Calculated properties

As4MoNb [No. 8] by SCAN => density of states within about 0.2 eV of the Fermi energy 0.470 states/eV per atom